First-principles data

Formula	Symmetry	Method	Net moment [μB/atom]
NpCr2Ge2	Immm	r²SCAN	0.00
Co4Ir5	I4/mmm	r²SCAN	0.00